Calculated properties

Formula  Case  Functional  Remark  Absolute HOMO level on the vacuum scale, atom side [eV]  ε_LUMO relative to E_vac on the atom's side [eV]
one Pb atom on suspended single-layer 1H-MoSe2 containing one Mo vacancy  adsorption site, 80-atom periodic sheet  HSE06+rVV10 on r²SCAN+rVV10 geometries  -  -5.29  -4.49
K adatom on free-standing 1H-MoSe2 monolayer with a MoSe_6 vacancy, one Mo removed with all six nearest Se  adsorption site, 74-atom periodic sheet  r²SCAN+rVV10  -  -5.10  -4.94
one Cd atom on free-standing monolayer h-BN with a four-atom hole (one N and its three neighbours) whose 6 rim atoms are replaced by O  where it lands, in a periodic sheet of 68 atoms  HSE06+rVV10 on r²SCAN+rVV10 geometries  -  -5.08  -1.23
Ca adatom on free-standing O-doped 1H-WSe2 monolayer (one upper-face Se replaced by O)  adsorption from the upper side, 81 sheet atoms per supercell  HSE06+rVV10 on r²SCAN+rVV10 geometries  the spin state depends on the k-mesh  -3.57  -3.27
one Ta adatom on 4% biaxially tensile-strained free-standing monolayer 1H-MoS2 with two S vacancies, one on each face, as near as they can be  adsorption site, 79-atom periodic sheet  HSE06+rVV10 on r²SCAN+rVV10 geometries  -  -5.91  -4.78
Mn on free-standing pristine 1L 1H-WSe2 under +4% biaxial strain (tensile)  adsorption site, 81-atom periodic sheet  r²SCAN+rVV10  the spin state depends on the k-mesh  -4.26  -4.16
one Ta atom adsorbed on 4% biaxially tensile-strained free-standing pristine monolayer h-BN  adsorption site, 72-atom periodic sheet  r²SCAN+rVV10  -  -4.08  -2.65
lone niobium atom on a free-standing one-layer 1H-WSe2 membrane with a top-side Se vacancy dimer  adsorption from the upper side, 79 sheet atoms per supercell  HSE06+rVV10 on r²SCAN+rVV10 geometries  -  -4.76  -3.96